DFT results

Bi6GaIn5 (P-4m2), (100) biaxial strain, ε = +1.5% | PBEsol | mean in-plane stress σ∥ (positive = tensile): 0.798 GPa
MnFeP2Se6, sheet | LDA | maximum local spin moment: 4.464 μ_B